Simulation summary

Formula  System  Method  Interatomic distance R(P-H) for the bond cleaved during the reaction [angstrom]  P–H Mayer BO (bond cleaved in the reaction)  Ni–P separation for the bond created by the reaction [angstrom]  MBO of the Ni–P bond that forms in the reaction  Ni–H separation for the bond created by the reaction [angstrom]  MBO of the Ni–H bond that forms in the reaction
TS(Ni(CO)3 + PH3 → NiH(PH2)(CO)3, gas-phase oxidative addition)  singlet channel, step 2 out of 2  ωB97X-D3(BJ)  3.02  0.00  2.37  0.69  1.45  0.73